Q: What does HSE give for ScInAl2O6 (R3)?
A: The calculated smallest direct gap is 5.303 eV.

Task: estimate the LDA result for Ca3ZnO4 (P4/mmm) (on the lattice of Ca3CdO4).
Answer: calculated smallest direct gap 2.300 eV

Q: What does AM05 give for SnSiWO6 (R3)?
A: The calculated smallest direct gap is 1.760 eV.

Task: estimate the HSE06@PBE result for ordered Ge0.5Si0.5C (R3m).
Answer: calculated smallest direct gap 3.680 eV